First-principles data

trigonal MnFe2Co4Pt2 intermetallic [P3m1] | DFT-PBEsol | density: 12.12 g/cc | mean nearest-neighbour distance: 2.469 Å | lattice parameter a: 2.617 Å | c: 18.30 Å | average of the 12 shortest interatomic distances from the Pt site: 2.638 Å
tetragonal Pd2Ni2GeTi [P4mm] | PET-OMat-S (machine-learned potential) | lowest Γ-point phonon frequency excluding acoustic modes (imaginary reported as negative): 62.34 cm^-1